First-principles data

According to HSE06 with spin-orbit coupling, Ga5As3Te3 [Pmm2, No. 25] has a HSE06 single-axis weight of the spin polarisation at the bottom of the conduction band of 93 %, a conduction-band-edge spin splitting calculated with HSE06 of 35 meV, an Eg (HSE06+SOC) of 0.23 eV, a proportion of spin along one axis at the top of the valence band (HSE06 functional) of 88 %, a HSE06 spin splitting at the valence band maximum of 55 meV and a linear-in-k spin-splitting parameter of the valence band edge from HSE06 of 1.73 eV Å.